DFT results

GeHInSr (P3m1)
functional: DFT-HSE06
lowest optical phonon at the zone centre (negative if imaginary): 98.39 cm⁻¹

Cu2Ge2Sm (I4/mmm)
functional: DFT-PBEsol
remark: not the ground state
lowest optical phonon at the zone centre (negative if imaginary): 55.82 cm⁻¹

BaCaSe2 (P63/mmc), in the unit cell of BaCaS2
functional: HISS
lowest optical phonon at the zone centre (negative if imaginary): 65.98 cm⁻¹

Ni7Pt (Fm-3m)
functional: DFT-r2SCAN
lowest optical phonon at the zone centre (negative if imaginary): 114.4 cm⁻¹

Pd4Se (P-421c), uniaxially strained by +3.6% along [001]
functional: DFT-PBEsol
lowest optical phonon at the zone centre (negative if imaginary): 69.10 cm⁻¹

Ag4PdYb (F-43m)
functional: DFT-r2SCAN
lowest optical phonon at the zone centre (negative if imaginary): 36.00 cm⁻¹

Ba3O9W2 (R-3m)
functional: DFT-PBEsol
lowest optical phonon at the zone centre (negative if imaginary): 61.77 cm⁻¹
mean lattice thermal conductivity at 300 K: 2.945 W/(m K)
lattice thermal conductivity across the c axis at 300 K: 3.437 W/(m K)
lattice thermal conductivity along the c axis at 300 K: 1.961 W/(m K)
mean lattice thermal conductivity at 300 K with a single isotope of each element: 2.950 W/(m K)

CuPd2Sn4 (R-3m)
functional: PET-OMAD-S (machine-learned potential)
lowest optical phonon at the zone centre (negative if imaginary): 58.20 cm⁻¹